[PBEsol] Mo self-diffusion along the Σ7 (321)[-111] symmetric tilt grain boundary in bcc Mo (remark: the same calculation in r2SCAN missed its lab check): formation energy of the Mo vacancy = 1.61 eV, formation energy of the Mo self-interstitial = 1.70 eV